Calculated properties

Calculations on anatase TiO2 with 1 Ga for Ti and 1 P for Ti in 8 formula units (lowest arrangement found, stress-free, space group P1, the ideal anatase cell's axes a ≤ b) with r2SCAN+rVV10 (remark: not checked against measurements) yield a lattice constant a of 3.661 Å, a lattice constant b of 3.793 Å, a lattice constant c of 9.992 Å, a volume per formula unit of 34.68 Å³ and a largest deviation of a cell angle from 90° of 0.5 degrees.
With r2SCAN+rVV10, we obtain for Au cluster with 2 atoms on Mo(110) (most stable configuration found, no reaction with the surface) (remark: this method missed its lab check) a binding energy per atom against isolated adatoms (positive if bound) of 0.03 eV, an energy to detach one atom as an isolated adatom of 0.07 eV, an energy per atom relative to the bulk metal of -0.36 eV and a binding energy per atom against free atoms (positive if bound) of 4.17 eV.
With transition-state theory on optB88-vdW//r2SCAN+rVV10, we obtain for the reaction C4H10O3P* + H2O → BuPO3H2 + OH* at a full inhibitor layer of butylphosphonic acid (bound by BuPO3H2 + OH* → PC4H10O3* + H2O; 3.3 per nm²) on amorphous HfO2 with 6.7 OH per nm² (1.19 nm² cell, gas at 10 Pa) (remark: r2SCAN+rVV10 missed its lab check on layers' densities and losses; one patch of a glass that a learned potential made; the saddle may be that of another motion) a log10 of the reverse rate constant in s⁻¹ (250 °C) of 11.8 and a log10 of the reaction probability per collision (250 °C) of -16.9.
Calculations on H2 adsorbed on θ-TaN(0001), with a full layer of NH in the places of the next N (surface cell area 0.89 nm²) with optB88-vdW//r2SCAN+rVV10 (remark: not checked against measurements; its electronic state is in doubt) yield a molecular adsorption energy (negative if bound) of -0.07 eV.
With HSE06 on r2SCAN+rVV10 geometries, we obtain for antipolar orthorhombic (Pbca) ZrO2 with Ge on 12.5% of the cation sites, with the dopants clustered on neighbouring sites (σ = 0, Zr₂₈Ge₄O₆₄ supercell) (remark: not checked against measurements) an energy relative to the polar Pca21 phase of 73.4 meV per formula unit.
Calculations on W on As's site in As2Se3 [C2/m] (on the 4i site with 6 Se neighbours at a mean 2.68 Å) with r2SCAN+rVV10 with HSE06 band edges (remark: unreliable, as a larger cell changes the relaxation energy greatly; this method missed its lab check on levels) yield a relaxation energy (electron capture at charge +3) of 0.09 eV and a mean phonon energy (electron capture at charge +3) of 19 meV.
With HSE06 at r2SCAN's lattice, we obtain for Si substituting for Ga neighboring Li substituting for Zn (Si(Ga)–Li(Zn)) in monoclinic IGZO (InGaZnO₄) [P2/m, No. 10] (Ga and Zn ordered in rows, charge 0, C1 symmetry, local vibrational mode: the 2nd highest of 4) (remark: its lab check passed, but had no case like this) a harmonic wavenumber of 882 cm-1.
With r2SCAN molecular dynamics, we obtain for the recoil ejection of O from the surface of fluorinated α-Al2O3(0001), with 15.3 bridging F per nm² (O bonded to 4 Al atoms of the slab and 2.07 Å lower than the highest atom, initial velocity along the outward normal, 1.37 nm² supercell, T = 0 K) (remark: not checked against measurements; it probably has to squeeze past another atom) a threshold recoil energy of 22.6 eV and a ratio of the threshold recoil energy to the frozen-atom removal energy of 2.17.
Calculations on Cu substituting for Si (Cu(Si)) in beta-silicon carbide with DD-RSH-CAM yield a distance from the Cu atom to its nearest neighbour, C (charge -2) of 2.02 Å and a displacement of the Cu atom from the lattice site (charge -2) of 0.01 Å.
Calculations on the gas-phase dissociative electron attachment e⁻ + ClF4 → ClF3 + F⁻ with r2SCAN-D4//ωB97X-D3(BJ) (remark: not checked against measurements) yield a thermochemical threshold energy at 0 K of -2.13 eV.
Calculations on an F atom (bonded to Al and Ru of the surface; one of 2 alike) of reacted SF6 (split into F3S (on Ru), 2 × F (on Al and Ru) and F (on Al)) on bare RuAl(110) (coverage 1.00 per nm²) with r2SCAN+rVV10 (remark: other products may be lower) yield a bond length F-Al (to the surface) of 1.75 Å, a bond length F-Ru (to the surface) of 2.30 Å and a height above the adsorbate-free surface's top heavy atom of 1.5 Å.
Calculations on one Ne atom in amorphous ZrO2 (at one cell's lowest site, centred 2.37 Å from the nearest atom of the undisturbed glass, closest contact Ne to O 2.44 Å) with r2SCAN on r2SCAN+rVV10 geometries (remark: not checked against measurements; a learned potential made the glass) yield a solution energy (from the free gas, negative if bound) of 0.38 eV.